{"formula": "Sr₄Ti₄O₁₁(111) slab", "sg": "Amm2", "case": "terminated by Sr₂O₅ over 2 Ti and, on the other side, terminated by 2 Ti over Sr₂O₆", "xc": "r²SCAN", "mean surface energy [J/m²]": 1.28, "mean tensile surface stress averaged over directions [N/m]": -1.6}
{"formula": "Ni₂CoSe₄(001) slab", "sg": "C2/m", "case": "terminated by half a layer of Ni over Se", "xc": "r²SCAN", "mean surface energy [J/m²]": 0.58, "mean tensile surface stress averaged over directions [N/m]": 1.1}
{"formula": "ThMg₂(100) slab", "sg": "Fd3̄m", "case": "terminated by Th over 2 Mg and, on the other side, terminated by 2 Mg over Th", "xc": "r²SCAN", "mean surface energy [J/m²]": 1.14, "mean tensile surface stress averaged over directions [N/m]": 0.5}
{"formula": "double perovskite Ca₂CoTeO₆(001) slab", "case": "terminated by Ca₂O₂ over 2 O and, on the other side, terminated by 2 O over CoTe", "xc": "r2SCAN+U", "mean surface energy [J/m²]": 1.42, "filled surface states above valence top [eV]": 0.38, "empty surface states below conduction bottom [eV]": 1.51, "mean tensile surface stress averaged over directions [N/m]": 1.1}
{"formula": "YPdPt2", "sg": "P4/mmm", "case": "(001) surface, ending in YPd over 2 Pt and, on the other side, ending in 2 Pt over YPd", "xc": "r²SCAN", "mean surface energy [J/m²]": 1.91, "mean tensile surface stress averaged over directions [N/m]": 1.6}
{"formula": "V₃GeC(001) slab", "sg": "Cmcm", "case": "terminated by V over C and, on the other side, terminated by VGe over V", "xc": "r²SCAN", "mean surface energy [J/m²]": 2.48, "mean tensile surface stress averaged over directions [N/m]": 3.7}
{"formula": "CuGePS(101̄1) slab", "sg": "R3m", "case": "terminated by Cu over P and, on the other side, terminated by S over Ge", "xc": "r²SCAN", "mean surface energy [J/m²]": 0.93, "mean tensile surface stress averaged over directions [N/m]": 0.4}
{"formula": "ReAl₆(001) slab", "sg": "Cmcm", "case": "terminated by 2 Al over Al and, on the other side, terminated by Al over ReAl₂", "xc": "r²SCAN", "mean surface energy [J/m²]": 1.56, "mean tensile surface stress averaged over directions [N/m]": 1.1}
{"formula": "Cu₆Ge(0001) slab", "sg": "R3̄m", "case": "terminated by Ge over Cu and, on the other side, terminated by Cu over Cu and Cu", "xc": "r²SCAN", "mean surface energy [J/m²]": 1.43, "mean tensile surface stress averaged over directions [N/m]": 1.8}
{"formula": "Y₂Ni₁₂P₇(0001) slab", "sg": "P6̄", "case": "terminated by YNi₆P₄ over YNi₆P₃ and, on the other side, terminated by YNi₆P₃ over YNi₆P₄", "xc": "r²SCAN", "mean surface energy [J/m²]": 1.59, "mean tensile surface stress averaged over directions [N/m]": 1.6}
{"formula": "SrAu₃Ga₄(001) slab", "sg": "P4/mmm", "case": "terminated by Sr over Au and, on the other side, terminated by Au over 2 Ga, Au and 2 Ga", "xc": "r²SCAN", "mean surface energy [J/m²]": 1.03, "mean tensile surface stress averaged over directions [N/m]": -0.3}
{"formula": "Ag₂InAlSe₄(102) slab", "sg": "I4̄", "case": "terminated by Se over Ag₂InAlSe₂", "xc": "r2SCAN+rVV10", "mean surface energy [J/m²]": 0.55, "filled surface states above valence top [eV]": 0.27, "mean tensile surface stress averaged over directions [N/m]": 0.4}
{"formula": "Ca₅Ni₁₅B₄(0001) slab", "sg": "P6₃/mmc", "case": "terminated by Ni over Ca, 3 Ni and 2 B and, on the other side, terminated by Ca over 3 Ni, 2 B, Ca, 3 Ni, CaNi₂, 3 Ni, Ca, 2 B, 3 Ni, Ca, Ni, Ca, 3 Ni and 2 B", "xc": "r²SCAN", "mean surface energy [J/m²]": 1.31, "mean tensile surface stress averaged over directions [N/m]": 2.0}
{"formula": "SiO2", "sg": "Cc", "case": "(110) surface, ending in O over Si and, on the other side, ending in O over SiO", "xc": "r²SCAN", "mean surface energy [J/m²]": 2.03, "filled surface states above valence top [eV]": 3.06, "empty surface states below conduction bottom [eV]": 1.20, "mean tensile surface stress averaged over directions [N/m]": 0.7, "lab value": "SiO2 (phase not stated): mean surface energy 0.3 J/m²"}
{"formula": "KNd₂CuS₄(001) slab", "sg": "Cmcm", "case": "terminated by S over Nd and, on the other side, terminated by KCuS over S", "xc": "r²SCAN", "mean surface energy [J/m²]": 0.51, "filled surface states above valence top [eV]": 0.29, "mean tensile surface stress averaged over directions [N/m]": -0.1}
{"formula": "Nb₆RhPd(110) slab", "sg": "Pm3̄", "case": "terminated by RhPd over 2 Nb and, on the other side, terminated by 2 Nb over 2 Nb and 2 Nb", "xc": "r²SCAN", "mean surface energy [J/m²]": 2.68, "mean tensile surface stress averaged over directions [N/m]": 2.2}
{"formula": "Sc₉Te₂(001) slab", "sg": "Cmc2₁", "case": "terminated by Sc over ScTe₂, 2 Sc, Sc, Sc, 2 Sc and Sc", "xc": "r²SCAN", "mean surface energy [J/m²]": 0.91, "mean tensile surface stress averaged over directions [N/m]": 0.3}
{"formula": "SrRh₂F₁₁(101) slab", "sg": "I4/mcm", "case": "terminated by F over F and, on the other side, terminated by F over F and F", "xc": "r²SCAN", "mean surface energy [J/m²]": 0.16, "mean tensile surface stress averaged over directions [N/m]": 0.4}
{"formula": "Mg₅In₆Sn(011) slab", "sg": "Immm", "case": "terminated by Sn over In and, on the other side, terminated by In over Mg and In", "xc": "r²SCAN", "mean surface energy [J/m²]": 0.58, "mean tensile surface stress averaged over directions [N/m]": 1.2}
{"formula": "La₂MgGa₇(001) slab", "sg": "P4̄m2", "case": "terminated by half a layer of Ga over La and, on the other side, terminated by half a layer of Ga over MgGa", "xc": "r²SCAN", "mean surface energy [J/m²]": 1.03, "mean tensile surface stress averaged over directions [N/m]": 1.2}
{"formula": "TmNi4Au", "sg": "F-43m", "case": "(100) surface, ending in Au over 2 Ni and, on the other side, ending in 2 Ni over Tm", "xc": "r²SCAN", "mean surface energy [J/m²]": 2.09, "mean tensile surface stress averaged over directions [N/m]": 1.4}
{"formula": "Ti₂CrRh(100) slab", "sg": "P4/mmm", "case": "terminated by CrRh over 2 Ti and, on the other side, terminated by 2 Ti over CrRh", "xc": "r²SCAN", "mean surface energy [J/m²]": 2.47, "mean tensile surface stress averaged over directions [N/m]": 2.1}
{"formula": "SmPt4In", "sg": "F-43m", "case": "(110) surface, ending in 2 Pt over SmPt2In and, on the other side, ending in SmPt2In over 2 Pt", "xc": "r²SCAN", "mean surface energy [J/m²]": 1.37, "mean tensile surface stress averaged over directions [N/m]": 1.3}
{"formula": "Y₄Ni₃Cu(010) slab", "sg": "Pmm2", "case": "terminated by Y₂Ni₂ over Y₂NiCu and, on the other side, terminated by Y₂NiCu over Y₂Ni₂", "xc": "r²SCAN", "mean surface energy [J/m²]": 1.32, "mean tensile surface stress averaged over directions [N/m]": 0.6}